DFT results

Formula  Space group  Case  Method  Computed bandgap [eV]
Ba4Mo3O10  Cmce, No. 64  nonmagnetic calculation  HSE06  0.13
ScAsO4  P2/c, No. 13  nonmagnetic calculation  HSE06  4.67
BiInTeO6  P321, No. 150  -  HSE06  3.34
Ti3SiN  Cmcm  -  HSE06  0.00
NaB3  P4/mbm, No. 127  -  an optimally tuned hybrid  2.00
Rb3AuSn4  Pmmn, No. 59  -  HSE06  0.97
Mg8Hg8Si16SbAs31  P1  -  r2SCANh  1.56
KSrBiHfO6  F-43m, No. 216  -  HSE06  3.42
Sr5V3O13  P6_3/m, No. 176  -  HSE06  3.48
Ba7PdAl16O32  P1, No. 1  -  r2SCAN0  4.00
ScSi3  Cmcm  -  r2SCAN  0.00
Pd2Cu13  P-1  -  r2SCAN  0.00